Task: estimate the r2SCAN+rVV10 result for monoclinic Ni$_{2}$Rh$_{4}$Hg$_{7}$Pb$_{5}$ (space group Cm).
Answer: formation energy -0.02 eV per atom

Task: estimate the r²SCAN result for Be3O(CN2)2 (space group P3m1).
Answer: formation energy -0.94 eV per atom

Task: estimate the r²SCAN result for orthorhombic Ba$_{4}$Mo$_{13}$O$_{14}$N$_{7}$ (space group Pmna).
Answer: formation energy -1.74 eV per atom

Task: estimate the HSE result for Lu9Al7O24 (space group R-3c).
Answer: formation energy -3.42 eV per atom

Q: What does r2SCAN+U give for orthorhombic manganic fluoride (space group Imma)?
A: The formation energy is -2.75 eV per atom.
Experimentally, MnF3 (C2/c) has a formation enthalpy of -256 kcal/mol, or -2.78 eV/atom (298 K, mass spectrometry and calorimetry).

Task: estimate the r²SCAN result for NaVO2 (space group I41/a).
Answer: formation energy -2.37 eV per atom

Task: estimate the optB88-vdW result for ZnIn2Te4 (space group I-4).
Answer: formation energy -0.36 eV per atom

Q: What does r²SCAN give for tetragonal UPSe (space group P4/nmm)?
A: The formation energy is -1.27 eV per atom.

Task: estimate the HSE result for rhombohedral manganese(II) carbodiimide (space group R$\bar{3}$m).
Answer: formation energy -0.28 eV per atom

Q: What does r²SCAN give for C15 TiCo$_{2}$ (space group Fd$\bar{3}$m)?
A: The formation energy is -0.22 eV per atom.

Q: What does r2SCAN+U give for orthorhombic V$_{2}$SiO$_{4}$ (space group Fddd)?
A: The formation energy is -2.45 eV per atom.

Task: estimate the GGA-PBE result for tetragonal KMoF$_{5}$ (space group P4/mmm).
Answer: formation energy -2.62 eV per atom